Computed values

Task: estimate the r²SCAN+rVV10 with HSE06 band edges result for the In_{Ga} defect in CuAu-I ordered InGaAs₂ (in the growth regime where the defect forms most readily).
Answer: formation energy with the Fermi level at midgap -0.05 eV

Task: estimate the r2SCAN meta-GGA result for LiTbSe₂(101̄7) surface (space group R3̄m) (terminated by half a plane of Li, with Se beneath).
Answer: surface energy per unit area 0.4 J/m2

Task: estimate the r2SCAN meta-GGA result for the neutral V_{Mo} defect in gadolinium molybdate (space group C2/c) (4e (0, 0.88, 0.25), Mo-rich environment).
Answer: ΔEf without atomic relaxation 17.51 eV and net moment change -2 Bohr magnetons

Task: estimate the r2SCAN meta-GGA result for Mg2Mo3O8 (space group P63mc).
Answer: nearest-neighbour Mg–O distance 1.89 Å and nearest-neighbour Mo–O distance 2.00 Å

Q: What does r2SCAN meta-GGA give for the (B_{Be}–F_{O}) defect complex in wurtzite beryllia (space group P6₃mc) (remark: B_Be–F_O(-3) can rearrange into a lower defect; B_Be–F_O can rearrange into a lower defect)?
A: The ε(-2/-3) − Ev is 7.24 eV.

Task: estimate the r²SCAN+rVV10 result for KBiHg2Br8 (space group P-1).
Answer: monolayer EA 4.25 eV, layer thickness between outermost atomic planes 4.02 Å, basal spacing of the crystal 6.27 Å and closest interlayer contact distance 3.15 Å

Q: What does r2SCAN meta-GGA give for CaNb₂O₄(102) surface (space group Pbcm) (terminated by 2 Nb, with Ca beneath)?
A: The outward displacement of the outermost Nb atoms relative to the slab centre is -0.07 Å.

Task: estimate the r²SCAN+rVV10 result for the (011) surface of C8H12Cu2O8P2 (space group P21/c) (ending in H (out of HO) over H (out of CH2O3), O, half a plane of H, 3 H, Cu, H, CHO3 (out of CH2O3), O (out of HO) and CuC).
Answer: magnetization integrated within the sphere around each topmost Cu atom 0.65 Bohr magnetons

Task: estimate the r2SCAN meta-GGA result for ZrFe₆Ge₆(101̄1) surface (space group P6/mmm) (terminated by 2 Ge, with 3 Fe beneath).
Answer: isotropic surface stress f (tensile positive) 2.1 N/m

Q: What does r²SCAN+rVV10 with HSE06 band edges give for the V_{Tb} defect in Sr₂TbAlSe₅ (space group Cmc2₁) (remark: further charges may be stable)?
A: The N_unpaired (excluding 4f, q = +3) is 0.00, the N_unpaired (excluding 4f, q = +2) is 1, the N_unpaired (excluding 4f, q = +1) is 0.00, the N_unpaired (excluding 4f, q = -2) is 1 and the N_unpaired (excluding 4f, q = -3) is 0.00.

Task: estimate the r2SCAN meta-GGA result for TiCuGe₂ (space group P4/nmm).
Answer: nearest-neighbour Cu–Ge distance 2.46 Å, first-neighbor distance r(Ge–Ge) 2.60 Å and nearest-neighbour Ti–Ge distance 2.69 Å

Q: What does r²SCAN with HSE06 band edges give for the Eu_{Ca} defect in calcium thiocyanate (space group C2/c)?
A: The PL FWHM (300 K, electron capture, initial charge +1) is 0.40 eV.

Task: estimate the r2SCAN meta-GGA result for protactinium dicarbide(001) surface (space group I4/mmm) (C-terminated, with Pa beneath).
Answer: isotropic surface stress f (tensile positive) 3.1 N/m

Task: estimate the DD-RSH-CAM result for the Sᵢ defect in DyPSe₃S (space group P1̄) (remark: 4f levels left out).
Answer: ε(+2/+1) − Ev 0.32 eV, Ec − ε(+2/+1) 2.23 eV, ε(+1/0) − Ev 0.40 eV and donor ionization energy (+1/0) 2.15 eV

Q: What does r2SCAN meta-GGA give for Zn₂Ge₃O₈(100) surface (space group P4₃32) (terminated by half a plane of Zn, with Ge₃O₈, 2 Zn, Ge₃O₈, 2 Zn, Ge₃O₈ and 2 Zn beneath, from the bulk band edges)?
A: The conduction band minimum below the vacuum level is 4.6 eV.

Task: estimate the HSE06 hybrid DFT result for the (Al_{Si}–Hf_{Si}) defect complex in α-quartz silicon dioxide (space group P3₂21) (remark: the host may rearrange around Al_Si–Hf_Si(+1)).
Answer: pair binding energy (Al_{Si}⁺¹ + Hf_{Si}⁰ → (Al_{Si}–Hf_{Si})⁺¹, positive if bound) 0.03 eV

Task: estimate the r2SCAN meta-GGA result for the (100) surface of LaPt4Ge12 (space group Im-3) (ending in 4 Ge over 4 Pt).
Answer: workfunction 4.8 eV

Task: estimate the r2SCAN meta-GGA result for the (0001) surface of EuAgP (space group P63/mmc) (ending in half a plane of Eu over AgP).
Answer: surface energy per unit area 1.0 J/m2

Q: What does r2SCAN meta-GGA give for the (102) surface of LaSiP3 (space group P21/c) (ending in 0.5 P (out of SiP) over La, P, SiP0.5 (out of SiP) and P, from the bulk band edges)?
A: The conduction band minimum below the vacuum level is 3.5 eV.

Q: What does r²SCAN+rVV10 give for the (100) surface of SrSnS2 (space group P21/c) (ending in S over Sn and S, from the bulk band edges)?
A: The conduction band minimum below the vacuum level is 4.1 eV.

Q: What does r²SCAN+rVV10 give for CoNbSe₄ (space group Pmn2₁)?
A: The layer thickness between outermost atomic planes is 3.40 Å, the basal spacing of the crystal is 6.18 Å and the closest interlayer contact distance is 3.56 Å.

Q: What does r2SCAN meta-GGA give for selenium dissolved at low concentration in iron monoaluminide (space group P4/mmm) (remark: it replaces Al)?
A: The ΔH_soln (at solute saturation) is 3.18 eV and the ΔV is 2.8 Å³ per solute atom.

Q: What does HSE06 hybrid DFT give for the (011) surface of Gd3(BO3)S3 (space group P-1) (ending in S over O, from the bulk band edges)?
A: The conduction band minimum below the vacuum level is 3.7 eV.

Q: What does r²SCAN+rVV10 give for Ag₂Sn₃Se₄(001) surface (space group C2/m) (Ag-terminated, with Se beneath)?
A: The isotropic surface stress f (tensile positive) is -0.3 N/m.

Task: estimate the r²SCAN with HSE06 band edges result for the Bi_{Pb} defect in PZT 50/50 (space group P4mm) (in the growth regime where the defect forms most readily) (remark: further charges may be stable).
Answer: formation energy E_f of the defect with charge +1 for a Fermi level at the top of the valence band -1.73 eV

Task: estimate the r²SCAN+rVV10 with HSE06 band edges result for the C_{O} defect in Bi₆TeO₁₂ (space group R3̄) (18f (0.04, 0.17, 0.88)) (remark: further charges may be stable).
Answer: no. of unpaired electrons for defect charge +2 0.00, no. of unpaired electrons for defect charge +1 1 and no. of unpaired electrons for defect charge -2 0.00

Task: estimate the r²SCAN with HSE06 band edges result for Li on Ca's site in CaSc2TiO6 (space group R3).
Answer: ZPL energy for electron capture by the 0 charge state 4.19 eV, structural relaxation energy after a defect of charge 0 captures an electron 1.30 eV, mean phonon energy of the q → q − 1 electron-capture transition with q = 0 57 meV, Huang–Rhys factor (lower bound) for electron capture in the 0 charge state 22.7, classical electron capture barrier for charge state 0 1.61 eV and luminescence band maximum for radiative capture of an electron by the defect with charge 0 2.89 eV

Q: What does r²SCAN+rVV10 give for antiperovskite La₃AlN(111) surface (La₃Al-terminated, with N beneath and, on the other side, N-terminated, with La₃Al beneath)?
A: The average surface energy is 1.28 J/m2 and the average tensile surface stress (τ11 + τ22)/2 is 0.7 N/m.

Task: estimate the r2SCAN meta-GGA result for CaCuRhO₄(011) surface (space group Imma) (terminated by half a plane of O, with 2 O beneath and, on the other side, terminated by half a plane of O, with O and Cu₂Rh beneath).
Answer: average surface energy 1.47 J/m2 and average tensile surface stress (τ11 + τ22)/2 1.2 N/m

Task: estimate the r2SCAN meta-GGA result for LuCuSi(101̄2) surface (space group P6₃/mmc) (CuSi-terminated, with 2 Lu beneath).
Answer: workfunction 3.4 eV

Q: What does r2SCAN meta-GGA give for the (20-1) surface of Ca2Cu2Al3 (space group C2/m) (ending in Al over Cu)?
A: The workfunction is 4.3 eV.

Task: estimate the r²SCAN+U result for GaCrTeO₆(101) surface (space group P4₂nm) (O-terminated, with Cr beneath, from the bulk band edges).
Answer: conduction band minimum below the vacuum level 4.1 eV